First-principles data

DFT (PBEsol) run on ordered Mg₀.₅Hg₀.₅S [No. 115] finished: Debye temperature (elastic) = 212.5 K
DFT (PBEsol) run on CoPb [No. 221], on the lattice of CoSn finished: Debye temperature (elastic) = 181.5 K
WC run on α-MnS (remark: not the ground state) finished: Debye temperature (elastic) = 396.8 K [expt.: Debye temperature = 420 K (NaCl structure, from elastic constants, from measured elastic constants)]
r2SCAN meta-GGA run on Cd2SnO4 [Pbam] finished: Debye temperature (elastic) = 380.5 K
MACE-MPA-0 (machine-learned potential) run on Ge₇C [No. 38] finished: Debye temperature (elastic) = 295.6 K
r2SCAN meta-GGA run on InAl3O6 [R3] finished: Debye temperature (elastic) = 769.8 K
PET-OMat-S (machine-learned potential) run on Nb₃AsP₂ [No. 43] finished: Debye temperature (elastic) = 489.6 K
DFT (PBE) run on Pb₄SnTe₅ [No. 139] finished: Debye temperature (elastic) = 185.4 K